First-principles data

Experiment gives undoped SnSrO3 (Pnma) a band gap of 4.16 eV. SG4 predicts that calcium at the strontium position in orthorhombic SnSrO$_{3}$ [Imma] (1 in 6) has a computed widest gap near the Fermi level of 1.969 eV and a computed gap between filled and empty levels of 1.969 eV.